crystal, space group, method, net magnetic moment [μB/atom]
MoScO₄, "C2/m, #12", r²SCAN, 0.0